Computed values

| formula | case | theory | remark | q_Bader of the reacting C atom at the TS [e] |
|---|---|---|---|---|
| bare Pt(111) | reaction Pt(MeCp)Me3 → Pt(MeCp)Me2* + Me* (dissociative adsorption), 1.07 nm² cell | r2SCAN+rVV10 | crowded by its periodic images; its electronic state is in doubt | -0.20 |